Calculated properties

With DFT (r2SCAN), we obtain for monoclinic F1 N3 Sr1 in P2_1/m an average volume of strontium atoms by Bader partitioning of 17.1 Å3, an average volume of nitrogen atoms by Bader partitioning of 13.4 Å3 and an average volume of fluorine atoms by Bader partitioning of 14.9 Å3.

With r2SCAN+U, we obtain for monoclinic Co1 Gd1 Na1 O6 W1 in P2_1 an average volume of sodium atoms by Bader partitioning of 8.1 Å3, an average volume of gadolinium atoms by Bader partitioning of 13.7 Å3, an average volume of cobalt atoms by Bader partitioning of 9.1 Å3, an average volume of tungsten atoms by Bader partitioning of 8.6 Å3 and an average volume of oxygen atoms by Bader partitioning of 12.9 Å3.

Calculations on tetragonal Bi1 Na2 Sb1 Se4 in I-4m2 with r2SCAN+rVV10 yield an average volume of sodium atoms by Bader partitioning of 9.2 Å3, an average volume of bismuth atoms by Bader partitioning of 23.4 Å3, an average volume of antimony atoms by Bader partitioning of 22.8 Å3 and an average volume of selenium atoms by Bader partitioning of 34.4 Å3.

Calculations on LaNi2Zn2 in I4/mmm with DFT (r2SCAN) yield an average volume of lanthanum atoms by Bader partitioning of 21.1 Å3, an average volume of nickel atoms by Bader partitioning of 16.5 Å3 and an average volume of zinc atoms by Bader partitioning of 15.3 Å3.

With r2SCAN+rVV10, we obtain for monoclinic Ag1 I3 Rb1 Tl1 in P2_1/m an average volume of rubidium atoms by Bader partitioning of 29.5 Å3, an average volume of thallium atoms by Bader partitioning of 33.1 Å3, an average volume of silver atoms by Bader partitioning of 22.9 Å3 and an average volume of iodine atoms by Bader partitioning of 50.0 Å3.

Calculations on monoclinic Au1 Te6 V2 in C2/m with r2SCAN+rVV10 yield an average volume of gold atoms by Bader partitioning of 24.7 Å3, an average volume of vanadium atoms by Bader partitioning of 11.7 Å3 and an average volume of tellurium atoms by Bader partitioning of 31.7 Å3.

Calculations on tetragonal Ge1 Pd2 Si1 Y1 in I4mm with DFT (r2SCAN) yield an average volume of yttrium atoms by Bader partitioning of 15.6 Å3, an average volume of palladium atoms by Bader partitioning of 19.1 Å3, an average volume of germanium atoms by Bader partitioning of 18.8 Å3 and an average volume of silicon atoms by Bader partitioning of 15.1 Å3.

Calculations on Fr2NaCoF6 in C2/m with r2SCAN+U yield an average volume of francium atoms by Bader partitioning of 36.0 Å3, an average volume of sodium atoms by Bader partitioning of 8.2 Å3, an average volume of cobalt atoms by Bader partitioning of 7.2 Å3 and an average volume of fluorine atoms by Bader partitioning of 14.9 Å3.

Calculations on rhombohedral Fe1 Ga1 in R-3m with DFT (r2SCAN) yield an average volume of iron atoms by Bader partitioning of 12.0 Å3 and an average volume of gallium atoms by Bader partitioning of 14.6 Å3.

Calculations on Bi3SbTe2 in C2/c with r2SCAN+rVV10 yield an average volume of bismuth atoms by Bader partitioning of 30.3 Å3, an average volume of antimony atoms by Bader partitioning of 32.8 Å3 and an average volume of tellurium atoms by Bader partitioning of 35.9 Å3.

Calculations on trigonal Cl3 Cs1 Rb2 in P-3m1 with r2SCAN+rVV10 yield an average volume of cesium atoms by Bader partitioning of 39.3 Å3, an average volume of rubidium atoms by Bader partitioning of 29.1 Å3 and an average volume of chlorine atoms by Bader partitioning of 39.8 Å3.

Calculations on monoclinic Ga2 Sn1 Sr8 in C2/m with DFT (r2SCAN) yield an average volume of strontium atoms by Bader partitioning of 28.1 Å3, an average volume of gallium atoms by Bader partitioning of 65.5 Å3 and an average volume of tin atoms by Bader partitioning of 74.9 Å3.